Computed values

Within r2SCAN, KLiPdF6 (P312) is found to have an effective hole mass parallel to the ab plane of 17 m₀ and a hole eff. mass (c direction) of 30 m₀.
Li2Mg2TeO6 (C2/m) was studied in r2SCAN, where its minimum Te–O interatomic distance equals 1.92 angstrom, its minimum Mg–O interatomic distance equals 2.05 angstrom and its minimum Li–O interatomic distance equals 2.14 angstrom.
SrScBi$_2$ (R$\bar{3}$m) was studied in r2SCAN+rVV10, where its density of states at the Fermi energy equals 0.53 per eV per atom.
Within r2SCAN+rVV10, SrGeF$_4$ (P4/nmm) is found to have a number of electrons in occupied 4s states per Ge atom of 1.7, a normalized first moment of the occupied Ge 4s projected density of states about the VBM of -3.82 eV, a number of electrons in occupied 4p states per Ge atom of 1.0, a normalized first moment of the occupied Ge 4p projected density of states about the VBM of -3.50 eV, a number of electrons in occupied 2p states per F atom of 5.7 and a normalized first moment of the occupied F 2p projected density of states about the VBM of -3.56 eV.